Simulation summary

Compound	Space group	Method	Remark	Electronic contribution to the dielectric constant	measured
CdI2-type CoBr₂	-	revPBE+D3	D3 may have made this false	8.00	-
monoclinic Mo₃Al₂O₁₂	-	BLYP	-	3.08	-
olivine-type MgLiPO₄	-	DFT-r2SCAN	-	2.56	-
Ba₄NaSb₃O₁₂	Im3̄m, cubic	BLYP	-	4.41	-
wurtzite CdSe	P63mc	r2SCAN+D3	-	6.36	electronic permittivity 6
MgBa₃Sb₂O₉	P6₃/mmc, hexagonal	DFT-r2SCAN	-	3.68	-
monazite-type SmPO₄	-	r2SCAN0	-	3.07	-
zabuyelite (Li₂CO₃)	C2/c, monoclinic	PBE+D3	-	2.42	-